Simulation summary

* Na2Sb(SO4)F3 (Cmce, No. 64): DFT (r2SCAN) average Bader volume of Na 8.6 Å³, average Bader volume of Sb 17.8 Å³, average Bader volume of S 3.5 Å³, average Bader volume of O 15.8 Å³, average Bader volume of F 15.6 Å³
* CsTlMnCl4 (P21/m, No. 11): r2SCAN+U+rVV10 energy offset ΔE to the next same-spin valence band 0.11 eV
* NiCo2Se6 (C2/m, No. 12): r2SCAN+rVV10 average Bader volume of Ni 10.4 Å³, average Bader volume of Co 10.3 Å³, average Bader volume of Se 23.2 Å³
* Y3Rh2PdIn3 (P-62m): DFT (r2SCAN) minimum Pd–In interatomic distance 2.75 Å, minimum Rh–In interatomic distance 2.84 Å, minimum Y–Rh interatomic distance 3.00 Å